First-principles data

compound; space group; system; method; remark; result
an N vacancy with added O near the interface of Si3N4 on the polar faces of GaN; -; 6.0 Å into the GaN from interface 2, the N face, (000-1), of GaN against Si3N4; DFT-HSE06; "one site in one model; not checked against measurements"; "passivation reaction energy relative to O2 molecules, with the Fermi level at GaN midgap (negative if exothermic) -5.13 eV; passivation reaction energy (negative if exothermic) from H2O, releasing H2 (Fermi level at mid-gap of GaN) -2.52 eV"
Sc(Me-amd)3 adsorbed on Sc/Si-terminated ScSi(010) (axes c < a < b); -; Me-amd: N,N'-dimethylacetamidinate; detailed balance with unit sticking on optB88-vdW//rev-vdW-DF2; the same calculation in rev-vdW-DF2 missed its lab check on binding energies; "desorption rate constant at 200 °C, log10(k/s⁻¹) -21.9; desorption rate constant at 300 °C, log10(k/s⁻¹) -14.1; desorption rate constant at 400 °C, log10(k/s⁻¹) -8.6"
CuAu-I ordered In0.5Ga0.5As; -; indium-on-arsenic antisite defect (InAs), an ordered alloy, in its lowest form at each charge; DD-r²SCAN; "the spin is unsure; not checked against measurements"; "donor level (0/+) above E_v 0.18 eV; dε(+1/0)/dP, referenced to the VBM -28 meV/GPa; pressure coefficient of the energy separation from the (+1/0) level up to the CBM 127 meV/GPa"
monoclinic HfO2; P21/c; interstitial H next to interstitial O, net spin 1 μB at charge 0 and 0 μB at charge -1; r²SCAN + one-dimensional multiphonon theory with HSE06 coupling; "one charge is never the lowest (negative U); the host also self-traps holes; from an extrapolated curve; near or past the s-wave limit, so it only shows fast capture; such values missed their lab check badly, and real capture can be far faster"; direct multiphonon hole capture cross-section at 300 K, charge state -1 2.7e-14 cm²
zeta-niobium pentoxide; -; interstitial boron atom (B(i)); DFT-HSE06; "a lower state may be missing; the host's gap is unsure; this method missed its lab check"; "triple donor level (2+/3+) below E_c 0.67 eV; double donor level (+/2+) below E_c 0.30 eV"
Ga vacancy near the interface of coherently strained Al0.25Ga0.75N on GaN(0001); -; 4.2 Å into the GaN from interface 2, the N face, (000-1), of GaN against Al0.25Ga0.75N, at a site bonded to 4 N; HISS; "one site in one model; a broken-symmetry spin state; the same calculation in HSE06 missed its lab check"; effective Hubbard correlation energy U of the defect at charge 0 0.45 eV
the gas-phase dissociative electron attachment e⁻ + MnH(CO)4 → Mn(CO)4⁻ + H; -; -; CCSD(T)//ωB97X-D3(BJ); "not checked against measurements; some of this molecule's thresholds have a large triples correction"; thermochemical threshold E_th(0 K) 0.55 eV
AlN(10-10), with one NH2 on each top Al and one H on each top N; -; "Al atom (in C2H8AlN2; bonded to N and C, and to 2 N of the surface) of the adsorbed product of the step N-AlEt2* + N2H4 → N-AlEt(NHNH2)* + C2H6 (earlier: AlEt3 monomer binds at N-H and loses Et as C2H6), coverage 1.08 per nm²"; r²SCAN ΔSCF on r²SCAN+rVV10 geometries; "not checked against measurements; the product may have lower forms"; "Al 2p3/2 binding energy shift with respect to Al bound to 3 C in gas-phase triethylaluminum -1.69 eV; initial-state part of the Al 2p3/2 shift (relative to Al bonded to 3 C in gaseous AlEt3) -0.43 eV; final-state (screening) part of the Al 2p3/2 shift (relative to Al bonded to 3 C in gaseous AlEt3) -1.26 eV"
bare Al(111) substrate; -; ordered monolayer of the amine C12H27N (R-NH2 → RNH2*, R = dodecyl), 4.15 molecules per nm², 2 per cell; rev-vdW-DF2; "not checked against measurements; a thicker slab binds a little more weakly"; "ΔE_rxn per molecule (vs uncoated surface + gas, negative if favourable) -1.57 eV; monolayer formation energy per unit area from the uncoated surface and the gas (negative if favourable) -6.5 eV/nm²"
gas-phase formation of RhH(acac)(SH)(CO) from Rh(acac)(CO) and H2S via oxidative addition; -; acac: acetylacetonate; ωB97X-D3(BJ); -; "entropy of the singlet transition state relative to the separated reactants at 298 K and 1 bar -157.5 J/(mol K); ZPE correction to the singlet barrier height measured from the isolated reactants 3.9 kJ/mol"
amorphous SiO2 with a surface OH density of 4.1 nm⁻²; -; "band of the bend of OH bonded to Si (mixed with the Si-O stretch of OH bonded to Si; motion of the slab's own bonds; the lower in wavenumber of 2 such; 5 modes per cell) at the reacting site before the step O-H* + HfCl4 → O-HfCl3* + HCl, 1.5 nm² cell"; rev-vdW-DF2; "such values missed their lab check in r2SCAN+rVV10; one small patch, and a learned potential made the glass"; ω_harm (intensity-weighted mean) 866 cm^-1
cubic NaCl (sodium chloride); Fm-3m; in tension along [111], other stresses relaxed; DFT-PBEsol; past the first instability in r2SCAN; "true tensile stress at 37.5% strain 11.2 GPa; true tensile stress at 40% strain 11.5 GPa; true tensile stress at 42.5% strain 11.8 GPa; true tensile stress at 45% strain 12.0 GPa; true tensile stress at 47.5% strain 12.2 GPa; true tensile stress at 50% strain 12.2 GPa"
HF-mediated Si–O bond scission in the SiO2 model cluster Si(OH)2F-OSi(OH)3 in water; -; 2 further explicit waters, etchant at 1 mol/L, associative path; ωB97M-V/SMD//B3LYP-D4; "this method missed its lab check; the change with temperature is unreliable"; "ΔG‡(80 °C, largest rise from reactants or any earlier minimum) 53.6 kJ/mol; log10 of the Eyring rate constant per bond (s⁻¹) at 80 °C and 1 M etchant 4.9"
reactant complex (RC) for the ligand-exchange reaction Al(C2H5)3 + SiCl(CH3)3 → Al(C2H5)2Cl + Si(CH2CH3)(CH3)3 in the gas phase; -; singlet; ωB97X-D3(BJ); -; "entropy change from the isolated reactants at 298 K and 1 bar -174.5 J/(mol K); overall charge on the first reactant's atoms by Hirshfeld (stockholder) partitioning -0.26 e"
neodymium-doped HfO2 in the polar Pca2_1 phase, Nd on 6.25% of cation sites with compensating V_O on 1.56% of O sites; -; clamped to the polar phase's (111) plane at +2% biaxial strain, in its own lowest orientation, one quasi-random Hf30Nd2O63 cell; r²SCAN+rVV10; -; "mean net Bader charge of Nd 2.21 e; mean net Bader charge of Hf 2.73 e; mean net Bader charge of O -1.37 e"
HfZrO4; Pc; Au on Hf's site, net spin 0 μB at charge -3 and 1 μB at charge -4; HISS; "it has rearranged away from the named sites; one charge is never the lowest (negative U); the carrier changes its orbital on the way; from an extrapolated curve; such barriers missed their lab check, and real ones can be far lower"; "classical electron trapping barrier from configuration-coordinate potential energy curves, defect charge -3 before capture 0.27 eV; Marcus barrier for electron capture in charge state -3 0.22 eV"
Rh; Fm-3m; free-standing 3.08 nm thick (111) film, 14 atomic layers, with 8 H atoms/nm² adsorbed in an ordered layer on the top face, 300 K, current along [10-1]; PBEsol on rescaled r²SCAN geometries; "not checked against measurements; functionals differ widely on its moments"; "ballistic electrical conductance per unit transverse length 67.1 G₀/nm; ballistic conductance per unit area 1.70 ×10¹⁵ S/m²; specific ballistic conductance (G/A) divided by its bulk value 0.731; (σ/τ)/(σ/τ)_bulk at equal constant τ 0.537; G_bal/G_bal,clean along the same crystal direction 0.913"
gas-phase dissociation Te(OH)(OtBu)⁺ → Te(OH)⁺ + OtBu; -; -; ωB97M-V//ωB97X-D3(BJ); not checked against measurements; energy of dissociation at 0 K 3.21 eV
Pd-for-Nb substitution in amorphous NbN; -; mean over sites; DFT-r2SCAN; "not checked against measurements; a learned potential made the glass; only 1 site gave a value; sites were chosen for an easy hop of the host's atom"; vacancy-mechanism activation energy referenced to Nb self-diffusion, ΔE_m − E_b with E_b positive for attraction 0.29 eV
ferroelectric lithium niobate; R3c; substitutional boron impurity at the niobium site (BNb), in the growth that favours it most, with chemical potentials relative to the elements of -4.92 eV for B and -7.57 eV for Nb; r²SCAN with HSE06 band edges; not checked against measurements; defect formation energy E^f for a mid-gap Fermi level 2.41 eV
a 6-layer stack of BN in Ab Bc Ab Ca Ab Bc stacking; -; sites lettered from the bottom, anions in capitals; DFT (LDA); not checked against measurements; "interplanar spacing across the van der Waals gap between layers 1 and 2 from the bottom 3.227 Å; interplanar spacing across the van der Waals gap between layers 2 and 3 from the bottom 3.232 Å; interplanar spacing across the van der Waals gap between layers 3 and 4 from the bottom 3.229 Å; interplanar spacing across the van der Waals gap between layers 4 and 5 from the bottom 3.229 Å; interplanar spacing across the van der Waals gap between layers 5 and 6 from the bottom 3.228 Å"
B2H6 on hydroxylated wurtzite-phase ZnO(0001) carrying 5.6 μ-OH groups per nm²; -; coverage 0.92 per nm², intact; r²SCAN+rVV10; "not checked against measurements; the slab has an unscreened polarization field; at best metastable, as a reacted form is lower in r2SCAN+rVV10"; E_ad (negative values indicate attraction to the surface) -0.41 eV
CF2 on bare alpha-Al2O3(1-102); -; coverage 0.82 per nm², intact; r²SCAN+rVV10; "not checked against measurements; at best metastable, as a reacted form is lower in r2SCAN+rVV10; a bond of the surface opens"; E_ad (negative values indicate attraction to the surface) -1.43 eV
Al(CH3)2 on Al-precovered (17.2 nm⁻²), Al-terminated Al3Ta(110); -; 1.4 nm² cell; rev-vdW-DF2; this method missed its lab check on clean surfaces; "formation energy relative to Al(s), CH4(g) and H2(g) 0.66 eV; change in adsorbate binding energy from the clean surface (positive = weakened, negative = strengthened) -0.01 eV"